We ran GGA-PBEsol on ordered Sn0.5Ge2.5N4 [No. 6] and found that its G_Hill is 64.90 GPa, its Hill-averaged Young's modulus is 169.3 GPa, its maximum zone-centre phonon frequency ω_max of the modelled cell is 914.9 cm⁻¹ and its energy relative to the composition-weighted average of Sn3N4 and Ge3N4 in their P63/m forms is 37.66 meV per atom.

When ordered AlAs0.25P0.75 [No. 215] is calculated with MACE-MPA-0+D3(BJ) (machine-learned potential), the formation energy per atom is -0.54 eV atom⁻¹.

We ran r2SCAN+D3(BJ) on ordered MoS0.25Se1.75 [No. 156] and found that its computed largest energy gap near the Fermi level is 0.692 eV and its computed HOMO-LUMO energy gap ΔE_HL is 0.692 eV.

When a (100)-oriented surface of Cd3S2Se [No. 44] (thickness t = 8.4 Å) is calculated with LDA, the electron affinity χ is 4.68 eV.

When a (11-20)-oriented surface of SrGaAl [No. 187] (thickness t = 4.4 Å) is calculated with GGA-PBEsol, the E_vac − E_F is 3.11 eV.

We ran GGA-PBE on RuNi6Al7 [No. 123] and found that its cell length a is 2.950 angstrom and its c lattice constant is 19.88 angstrom.

When neutral Co on the Tb site in Co$_4$LaTb [F$\bar{4}$3m, No. 216] (24 atoms per supercell) is calculated with GGA-PBEsol, the electronic density of states near the Fermi level (within about 0.4 eV) is 1.953 states/eV per atom, the spin polarisation near the Fermi level is -67.01 %, the net spin magnetisation per cell is 32.9 μB and the largest atomic spin magnetic moment is 5.772 μB.

We ran r²SCAN on the (010) surface of TiGeO4 [Cmmm] (6.5 Å film) and found that its specific surface energy is 0.89 J m⁻².

When ordered Si0.25Ge0.75O2 [No. 156] is calculated with GGA-PBE, the computed band gap E_g is 2.88 eV.

We ran RPBE on RuCoSi2 [No. 123] and found that its electronic density of states near the Fermi level (within about 0.2 eV) is 0.469 states/eV per atom.

When Na2HgSI [No. 123] is calculated with r²SCAN (remark: doubtful), the electronic density of states near the Fermi level (within about 0.4 eV) is 0.062 states/eV per atom.

We ran GGA-PBEsol on a N(i)[0] center in ordered Sc0.5Ga0.5N [No. 156] (simulation box of 36 atoms) (remark: doubtful) and found that its computed largest energy gap near the Fermi level is 0.742 eV.

When Nb4C3N2 [C2/m] is calculated with RPBE (remark: doubtful: it includes the strain energy of another functional's geometry), the energy relative to the composition-weighted average of Nb4N5 and Nb4C5 in their I4/m forms is -11.61 meV per atom.

When a (11-20)-oriented surface of LaY [No. 160] (thickness t = 7.4 Å) is calculated with GGA-PBE, the mean NN distance is 3.501 angstrom, the distance between the top and bottom atomic planes of the slab is 5.676 angstrom and the shortest interatomic distance is 3.414 angstrom.

When the (100) surface of LaPdRuSn2 [I-4m2] (4.5 Å film) is calculated with GGA-PBE, the electronic density of states near the Fermi level (within about 0.2 eV) is 0.582 states/eV per atom.

When MnZnBr4 [P2/m] is calculated with HSE, the largest atomic spin magnetic moment is 4.542 μB.